GaCu2IrSc4 (R-3m, no. 166)
functional: DFT (r2SCAN)
Sc–Ir nearest-neighbor distance: 2.74 Å
Sc–Cu nearest-neighbor distance: 2.77 Å
Sc–Ga nearest-neighbor distance: 2.85 Å